Mg3VO4 in Cmmm / HSE / calculated band gap 3.26 eV
ScInSb2 in P63/mmc / r2SCAN+rVV10 / density 6.17 g/cm³ / energy above competing phases 254 meV/atom / cohesive energy 3.52 eV/atom / states at Fermi level 0.55 per eV per atom
Zr2FeN in P63/mmc / r²SCAN / shear modulus 78 GPa / Young's modulus 197 GPa
InWO3 in P-1, nonmagnetic calculation / r²SCAN / formation energy -1.83 eV/atom